[r2SCAN] ScTi16Fe15 (space group Fm-3m): bulk modulus B = 106 GPa
[r2SCAN] triclinic CaHf15O31 (space group P1, No. 1): D_calc = 9.54 g/cc, energy relative to the most stable decomposition products = 48 meV/atom, cohesive energy (E_coh) = 7.69 eV per atom